HSE06 hybrid DFT predicts that CaNiO7P2 in P-1 has an optical dielectric constant of 2.87, an index of refraction (n) of 1.69, a linear birefringence of 0.024, an optical reflectivity at photon energies below E_g of 0.066 and an electronic dipole polarizability of 11.4 Å³ per formula unit.

r2SCAN meta-GGA gives Ba3Lu4O9 (barium lutetium oxide) in R3 (remark: signs depend on the cell's orientation) a Pockels coefficient r11 of 2.68 pm/V, a Pockels coefficient r33 of 2.44 pm/V, a Pockels coefficient r13 of 0.74 pm/V, a Pockels coefficient r51 of 0.13 pm/V, a Pockels coefficient r41 of 0.06 pm/V and a Pockels coefficient r22 of 0.02 pm/V.